First-principles data

According to HISS, the point defect Ga_Al (next to 6 Rh and 2 Ru) in orthorhombic Al6Rh5Ru (Immm) (1 in 12) has an electronic DOS in a window of about ±0.4 eV centered on the Fermi energy of 0.111 states/eV per atom. At the DFT (PBEsol) level, CaAuBi (F-43m) shows an E_f of -0.74 eV atom⁻¹.